r²SCAN+D3(BJ)-ATM run on V5S4 (I4/m), (101) surface, 5.9 Å film finished: work function = 3.83 eV
DFT (PBEsol) run on Ir (R-3m, #166), (10-11)-oriented surface, 11.7 Å thin film finished: work function = 5.56 eV; vs lab value: Ir (phase not stated): work function 5.4 eV (zero-temperature intercept of linear fit in T)
r2SCAN meta-GGA run on SrPdZnGe2 (I-4m2, #119), (100)-oriented surface, 4.3 Å thin film finished: work function = 3.26 eV
HSE06 hybrid DFT run on FeCo6Ni2, (001) thin film, ≈10-Å-thick layer with the outermost Co substituted by Mn, indices in the ordered crystal's lattice basis (remark: doubtful) finished: work function = 4.01 eV